Calculations on an O atom (bonded to 1 In and 2 Ga; 3.62 Å from the defect) at an O vacancy holding one H (charge -1; as H on metal; the missing O was bonded to 2 In and 1 Zn; nearest metals In at 2.0 Å, In at 2.1 Å, Zn at 2.7 Å, Zn at 3.5 Å and In at 3.6 Å) in low-density non-crystalline InGaZnO4 (mass density 5.53 g/cm³) with r2SCAN (remark: not checked against measurements; a learned potential made the glass; it may ionize in a larger cell; metals trap two of the electrons, and in HSE06 such forms are almost never as stable as charge +1; without the cell's charged background, about 0.2 eV higher per unit of positive charge; with the core hole its sign may differ) yield an O 1s binding energy shift in the initial-state approximation, relative to the O mean in the pristine film of 0.01 eV and an initial-state oxygen 1s core-electron binding energy minus that of the same atom without the defect of 0.09 eV.